DFT results

formula; case; functional; remark; result
m-HfO2; Cu_Hf, net spin moment: 1 μB for charge 0, 2 μB for charge -1, metastable defect configuration for charge -1; hybrid DFT (HSE06); the same atoms are lower as another defect; "acceptor ionization energy (0/-) 1.24 eV; (0/-) level's depth below the conduction band minimum 4.48 eV"
interstitial Cu in amorphous Ni55W45; largest-void insertion with ionic relaxation, mean of the per-site values; DFT (r2SCAN); a learned potential made the glass; "Cu Bader charge in the transition state for the lowest-barrier migration hop -0.23 e; Cu Bader volume in the transition state for the lowest-barrier migration hop 11.7 Å3; Cu magmom at the transition state of the easiest hop 0.0 μB; shortest interatomic distance to Cu at the saddle point of the minimum-barrier jump 2.25 angstrom"
Ru adatom on the (11-20) surface of hcp Ru; ideal unreconstructed surface, larger cell, N_sites = 160; RPBE; "the same calculation in r2SCAN missed its lab check; uses lower magnetic states in which it wasn't relaxed; this ideal face wouldn't be stable in equilibrium"; "migration barrier parallel to [001] 0.76 eV; migration barrier perpendicular to [001] 1.36 eV"
amorphous SiO2 surface with an OH density of 4.1 nm⁻²; "MoOF4 adsorbed on a full inhibitor layer of bis(dimethylamino)dimethylsilane (bound by SiMe2(NMe2)2 + H* → SiC4H12N* + C2H7N; 2.1 per nm²), surface cell area 1.45 nm²"; transition-state theory on rev-vdW-DF2//r2SCAN+rVV10; "not checked against measurements; one patch of a glass that a learned potential made; the slab has a lower form; with estimated vibrations"; "Arrhenius desorption activation energy of the intact molecule at 400 °C 0.90 eV; log10 of the rate constant for non-dissociative desorption in s⁻¹ at 250 °C 9.4; log10 of the rate constant for non-dissociative desorption in s⁻¹ at 400 °C 11.4; log10 of the rate constant for non-dissociative desorption in s⁻¹ at 550 °C 12.6"
hydrogen-passivated Si(111) surface with one H per outermost Si atom; "O atom (in ClMoO2; bonded to Mo; one of 2 alike) of the adsorbed product of the step Si-H* + MoO2Cl2 → Si-MoO2Cl* + HCl, at a coverage of 0.87/nm²"; r2SCAN+rVV10; the product may have lower forms; "O-Mo bond distance 1.69 angstrom; perpendicular height above the outermost heavy atom of the adsorbate-free substrate 2.8 angstrom"
In2O3 in the amorphous phase; metal atom (of those within 4 Å) whose 1s level changes most at interstitial H (charge +1); HSE06 ΔSCF on r2SCAN geometries; "not checked against measurements; a learned potential made the glass; without the cell's charged background, about 0.2 eV higher per unit of positive charge; some sites aren't minima in HSE06; some sites include a lasting rearrangement of the glass"; "mean shift in In 3d core-electron binding energy (ΔCEBE) across 16 sites where the atom is indium, measured from that element's average in the defect-free film 0.28 eV; lowest shift in In 3d core-electron binding energy (ΔCEBE) among 16 indium sites, measured from the indium mean in the defect-free film -0.14 eV; In 3d core-level binding energy shift relative to the In average in the defect-free film (maximum over 16 sites where the atom is In) 0.93 eV; mean In 3d binding energy of the 8 sites bound to 5 O minus that of all In atoms in the defect-free film 0.33 eV; mean In 3d binding energy of the 7 sites bound to 6 O minus that of all In atoms in the defect-free film 0.14 eV"
amorphous oxide of Ga and Zn in the atomic ratio 1:1; "O atom (bonded to 1 Ga and 2 Zn; 2.53 Å from the defect) at an O vacancy holding two H (charge 0; as two H on metals; the missing O was bonded to 2 Ga and 1 Zn; nearest metals Ga at 1.8 Å, Zn at 1.9 Å, Ga at 2.2 Å, Zn at 3.2 Å and Ga at 3.2 Å)"; DFT (r2SCAN); "not checked against measurements; a learned potential made the glass; with the core hole its sign may differ"; "O 1s XPS binding energy shift (initial-state approximation) referenced to the mean of all O sites in the defect-free film -0.45 eV; defect-induced initial-state shift in the O 1s binding energy of the same atom -0.17 eV"
MoO2(HBr)(NH2) adsorbed on Mo/N-terminated β-Mo2N(001); -; rev-vdW-DF2; some starts fell apart, so it may be short-lived; "minimum Mo(ads)-Mo(surf) bond distance 2.71 angstrom; d_min(N–Mo), adsorbate N to surface Mo 2.16 angstrom; d_min(O–Mo), adsorbate O to surface Mo 2.00 angstrom; Mo-Br bond length of the adsorbed species 2.80 angstrom; Br-H bond length of the adsorbed species 1.51 angstrom; Mo-N bond length of the adsorbed species 2.17 angstrom"
amorphous oxide of In and Zn in the atomic ratio 2:1; "In atom (with a share of the trapped electrons; neighbours O at 2.14, 2.14, 2.16 and 2.16 Å; nearest metal In at 2.80 Å; 3.5 Å from the defect) at interstitial H (charge -1; as a hydroxyl; nearest metals In at 2.5 Å, In at 2.8 Å, In at 2.8 Å, In at 3.1 Å and In at 3.4 Å)"; r2SCAN ΔSCF; "not checked against measurements; a learned potential made the glass; metals trap two of the electrons, and in HSE06 such forms are almost never as stable as charge +1; includes a lasting rearrangement of the glass; without the cell's charged background, about 0.2 eV higher per unit of positive charge"; core-electron binding energy shift ΔCEBE of In 3d from the In mean in the defect-free film -0.48 eV
gas-phase reaction As(OMe)3 → As(OMe)2 + OMe; -; ωB97M(2)//PBE0-D3(BJ); not checked against measurements; bond dissociation enthalpy (BDE) at 298 K 330.4 kJ/mol
pre-reaction complex of the gas-phase ligand exchange NbCl5 + AlH(CH3)2 → NbHCl4 + Al(CH3)2Cl; singlet spin state; ωB97X-D3(BJ); -; "ΔS(298 K, 1 bar) relative to separated reactants -185.9 J/(mol K); additional inter-reactant Nb–C bond distance 2.35 angstrom; bond order (Mayer) of the additional Nb···C bonding interaction between the reactants 0.72; additional inter-reactant Nb–H bond distance 2.30 angstrom; bond order (Mayer) of the additional Nb···H bonding interaction between the reactants 0.12; total Hirshfeld charge of the reactant 1 fragment 0.05 e"
amorphous oxide of In and Zn in the atomic ratio 1:2; Zn atom (bonded to 4 O at 1.96 to 2.00 Å) (the 2nd highest in coupling of 3 such), quenched sample no. 1, free of defects; DFT (r2SCAN); "such values missed their lab check; a learned potential made the glass"; "⁶⁷Zn NQCC (C_Q) 16.1 MHz; quadrupolar asymmetry parameter η_Q 0.70"